First-principles data

According to DFT-PBEsol, a (1 0 0)-oriented surface of SnTe3 [#129] (6.6 Å thick film) has an electronic DOS in a window of about ±0.2 eV centered on the Fermi energy of 0.286 states/eV per atom.

At the DFT-PBEsol level, the (001) surface of LiFeSi2O6 [C2/c] (9.9 Å film) (remark: not the ground state) shows a surface energy γ of 1.17 J/m².

According to vdW-DF3-opt1, RhPt2Cu2Ni3 [#12] has an electronic DOS in a window of about ±0.4 eV centered on the Fermi energy of 1.391 states/eV per atom.

At the rev-vdW-DF2 level, a (0 0 1)-oriented surface of AgCu4 [#12] (4.1 Å thick film) (remark: doubtful: it includes the strain energy of another functional's geometry) shows a surface energy γ of 1.77 J/m².